SrCa₃Al₂Ge₂O₁₂ (space group R3m, #160)
functional: r²SCAN+rVV10
shear modulus: 115 GPa
Young's modulus E: 287 GPa

Al₁₀Si₂P₇ (space group I-4m2, #119)
functional: r2SCAN
shear modulus: 43 GPa
Young's modulus E: 111 GPa

perovskite CaIrO₃
functional: r2SCAN
shear modulus: 72 GPa
Young's modulus E: 191 GPa

Be₂SiO₄ (space group I-42m, #121)
functional: r2SCAN
shear modulus: 103 GPa
Young's modulus E: 253 GPa
experiment: Be2SiO4 (phenacite, R-3): shear modulus 98.9 GPa (single crystal, 298 K, isotropic average)

tau-boride Ti₃Ni₂₀B₆
functional: r2SCAN
shear modulus: 100 GPa
Young's modulus E: 265 GPa

Ba₂HfTaO₆ (space group Fm-3m, #225)
functional: r2SCAN
shear modulus: 98 GPa
Young's modulus E: 249 GPa

Bi6Mo2TeO18 (space group P1)
functional: r2SCAN
shear modulus: 51 GPa
Young's modulus E: 117 GPa

WMo₂B₃ (space group Cmcm, #63)
functional: r²SCAN+D4
shear modulus: 214 GPa
Young's modulus E: 532 GPa

2H-ZnSe
functional: r²SCAN+rVV10
shear modulus: 29 GPa
Young's modulus E: 77 GPa
experiment: ZnSe (F-43m): shear modulus 28.5 GPa (polycrystal); ZnSe (cubic, F-43m): Young's modulus 67.2 GPa

Cd₂AsI (space group P3m1, #156)
functional: r²SCAN+rVV10
shear modulus: 9 GPa
Young's modulus E: 23 GPa

Ga₆GeAs₄Te₅ (space group Imm2, #44)
functional: r2SCAN
shear modulus: 29 GPa
Young's modulus E: 72 GPa

Sc3ReC4 (space group Immm)
functional: r2SCAN
shear modulus: 136 GPa
Young's modulus E: 333 GPa

Ca₆CBi₂ (space group Fm-3m, #225)
functional: r2SCAN
shear modulus: 30 GPa
Young's modulus E: 70 GPa

BiP (space group R3m, #160)
functional: r²SCAN+rVV10
shear modulus: 32 GPa
Young's modulus E: 80 GPa

CaPbZr2O6 (space group Pmc21)
functional: r2SCAN
shear modulus: 75 GPa
Young's modulus E: 186 GPa

La₅Rh₃ (space group I-4, #82)
functional: r2SCAN
shear modulus: 15 GPa
Young's modulus E: 41 GPa

Pb2Ni3O8 (space group C2/m)
functional: r²SCAN+U
shear modulus: 31 GPa
Young's modulus E: 80 GPa

CsCuAuVTe₄ (space group Pna2₁, #33)
functional: r²SCAN+rVV10
shear modulus: 12 GPa
Young's modulus E: 31 GPa

Ag₂CdSnO₄ (space group C2/m, #12)
functional: r2SCAN
shear modulus: 27 GPa
Young's modulus E: 75 GPa

Na₂CoF₄ (space group Pbam, #55)
functional: r2SCAN
shear modulus: 29 GPa
Young's modulus E: 76 GPa

KCr₃S₃ (space group P6₃/m, #176)
functional: r2SCAN
shear modulus: 15 GPa
Young's modulus E: 37 GPa

La2Nd2O5 (space group C2/m)
functional: r2SCAN
shear modulus: 45 GPa
Young's modulus E: 119 GPa

MgPo (space group F-43m)
functional: r²SCAN+rVV10
shear modulus: 11 GPa
Young's modulus E: 30 GPa

PtAuInBi (space group P2₁/m, #11)
functional: r2SCAN
shear modulus: 27 GPa
Young's modulus E: 73 GPa